the reaction Rh(acac)(cod)* → Rh(cod)* + acac* on Rh(111) precovered with 7.6 O per nm², 1.57 nm² cell, acac: acetylacetonate, cod: 1,5-cyclooctadiene
functional: RPBE//rev-vdW-DF2
remark: the layer has a lower arrangement that the search missed; the layer rearranges into a higher form than its reference, and a lower one may exist; the search may have missed a lower arrangement of the layer; the clean surface's value is doubtful
energy of the transition state less that on the clean surface, both relative to the gas: 1.91 eV

bond-breaking step Ir(CH₂CHCH₂)₃* → Ir(CH₂CHCH₂)₂(CH₂CCH₂)* + H* on oxygen-precovered iridium (211), 7.7 O nm⁻², surface cell area 1.82 nm²
functional: RPBE//rev-vdW-DF2
remark: it binds differently on the clean surface
energy of the transition state less that on the clean surface, both relative to the gas: 4.81 eV